When Ba3SrSn4O12 [P-42m] is calculated with PW91 (remark: doubtful: it includes the strain energy of another functional's geometry), the energy of mixing ΔE_mix (reference states: SrSnO3 and BaSnO3, both in space group I4/mcm) is 4.312 meV atom⁻¹. When BaSr3Sn4O12 [P-42m] is calculated with rigid-ion Morse (force field) (remark: doubtful: the cell and its end members may not have kept one structure), the energy of mixing ΔE_mix (reference states: SrSnO3 and BaSnO3, both in space group I4/mcm) is 3.728 meV atom⁻¹.